Calculated properties

| Formula | System | Functional | Remark | ε(+3/+1) − E_VBM at ΔV/V = -1.5% (hydrostatic) [eV] | ε(+3/+1) − E_VBM at ΔV/V = +1.5% (hydrostatic) [eV] | Fermi level above E_V at which the stable charge state changes between +3 and +1, with -2% biaxial strain in the (001) plane [eV] | Fermi level above E_V at which the stable charge state changes between +3 and +1, with +2% biaxial strain in the (001) plane [eV] | Thermodynamic transition level ε(+3/+1) relative to the valence band maximum, uniaxial stress along [100] giving -1% strain [eV] | Thermodynamic transition level ε(+3/+1) relative to the valence band maximum, uniaxial stress along [100] giving +1% strain [eV] |
|---|---|---|---|---|---|---|---|---|---|
| sapphire (Al2O3) | native Al interstitial (Al(i)), lowest-energy structure taken separately for each charge | DFT-HSE06 | not checked against measurements | 6.656 | 6.453 | 6.824 | 6.057 | 6.597 | 6.461 |